GLLB-SC predicts that GaAl2PAs2 (No. 156) (+1.2% (0001) biaxial strain) has a calculated direct band gap of 2.108 eV. HISS predicts that wurtzite zinc sulfide has a calculated direct band gap of 3.992 eV. When ZnS (P63mc) is measured, the band gap is 3.91 eV (2H, 2 K, gap at Gamma).